- KMnBiCl6 [P312], ferromagnetic configuration: BEEF-vdW (remark: doubtful: it includes the strain energy of another functional's geometry) ΔE_f -1.44 eV atom⁻¹
- Ti4MoRh3 [P4/mmm]: WC (remark: doubtful: it includes the strain energy of another functional's geometry) ΔE_f -0.66 eV atom⁻¹